Calculated properties

r²SCAN predicts that Heusler MgNi2In in #225 has a calculated band-gap energy of 0.00 eV.